CoSi (cobalt monosilicide) [P213], Rh incorporated on the Co sublattice by RPBE (remark: not checked against measurements) => defect formation energy relative to the lowest-energy Rh site at the Co-rich limit where a native defect becomes spontaneous 0.00 eV, defect formation energy relative to the lowest-energy Rh site at the Si-rich limit where a native defect becomes spontaneous 0.00 eV, ΔEf relative to the most stable Rh site (midpoint chemical potentials) 0.00 eV
CoSi2 (cobalt disilicide) [Fm-3m], interstitial Rh atom by GGA-PBEsol (remark: not checked against measurements) => defect formation energy relative to the lowest-energy Rh site at the Co-rich limit where a native defect becomes spontaneous 0.11 eV, defect formation energy relative to the lowest-energy Rh site at the Si-rich limit where a native defect becomes spontaneous 0.97 eV, ΔEf relative to the most stable Rh site (midpoint chemical potentials) 0.54 eV
TiSi2 (titanium disilicide) [Fddd], Rh incorporated on the Si sublattice, with a the shortest axis and c the longest by GGA-PBEsol (remark: not checked against measurements) => defect formation energy relative to the lowest-energy Rh site at the Ti-rich limit where a native defect becomes spontaneous 0.00 eV, defect formation energy relative to the lowest-energy Rh site at the Si-rich limit where a native defect becomes spontaneous 4.80 eV, ΔEf relative to the most stable Rh site (midpoint chemical potentials) 2.15 eV
NiAl [Pm-3m], Rh on Al's site by r²SCAN (remark: not checked against measurements) => defect formation energy relative to the lowest-energy Rh site at the Ni-rich limit where a native defect becomes spontaneous 0.64 eV, defect formation energy relative to the lowest-energy Rh site at the Al-rich limit where a native defect becomes spontaneous 2.69 eV, ΔEf relative to the most stable Rh site (midpoint chemical potentials) 1.67 eV
Al3Sc [Pm-3m], off-center Rh on Sc's site by GGA-PBEsol (remark: not checked against measurements) => defect formation energy relative to the lowest-energy Rh site at the Al-rich limit where a native defect becomes spontaneous 0.00 eV, defect formation energy relative to the lowest-energy Rh site at the Sc-rich limit where a native defect becomes spontaneous 3.00 eV, ΔEf relative to the most stable Rh site (midpoint chemical potentials) 1.31 eV
NiSi (nickel monosilicide) [Pnma], Rh incorporated on the Si sublattice by GGA-PBEsol (remark: not checked against measurements) => defect formation energy relative to the lowest-energy Rh site at the Ni-rich limit where a native defect becomes spontaneous 0.95 eV, defect formation energy relative to the lowest-energy Rh site at the Si-rich limit where a native defect becomes spontaneous 5.08 eV, ΔEf relative to the most stable Rh site (midpoint chemical potentials) 3.02 eV
CuAl2 [I4/mcm], Rh on Cu's site by r²SCAN (remark: not checked against measurements) => defect formation energy relative to the lowest-energy Rh site at the Cu-rich limit where a native defect becomes spontaneous 0.00 eV, defect formation energy relative to the lowest-energy Rh site at the Al-rich limit where a native defect becomes spontaneous 0.00 eV, ΔEf relative to the most stable Rh site (midpoint chemical potentials) 0.00 eV